| crystal | space group | system | functional | remark | computed band gap [eV] |
|---|---|---|---|---|---|
| Nb2O6Pb | C2/m | - | HSE | - | 3.71 |
| Na2TaBiO6 | R3 | +1.6% biaxial strain in the (0001) plane | WC | - | 1.23 |
| Cu4Zr2Se3S3 | Cm | -4.5% biaxial strain in the (001) plane | vdW-DF3-opt1 | doubtful: the gap is so narrow that the bands may be crossed or inverted | 0.13 |
| Al4HfPt5 | P4/mmm | - | LDA | - | 0.00 |
| ZrTa | P4/nmm | - | HSE03 | - | 0.00 |
| CaHgSe2 | R-3m | - | PBE0 | - | 1.98 |
| ordered Sc0.6Ga0.2Al0.2N | R3m | - | HSE | - | 3.50 |
| LiO4RbW | I-4 | -3.6% strain along [001], no Poisson relaxation | r2SCAN0 | - | 7.76 |
| Ga2SSeTe | Cc | - | vdW-DF3-opt2 | - | 1.46 |
| ordered Mg0.75Cd0.25O | P4/nmm | lattice fixed to that of Mg3ZnO4 | SOGGA | - | 1.52 |
| BaMg3Te4 | P63/mmc | - | HSE | - | 1.39 |
| BaPd2Sn | C2/m | - | GGA-PBEsol | - | 0.00 |
| CdF6He2Hf | Fm-3m | lattice fixed to that of CdHe2TiF6 | LDA | - | 6.48 |
| Cu2ZnSiS2Te2 | C2 | -1.5% biaxial strain in the (001) plane | DD-r2SCANH | - | 1.83 |
| SrP4 | P21/c | - | HSE | - | 0.92 |
| HfPdNi2Ge2 | P4mm | - | HISS+SOC | - | 0.00 |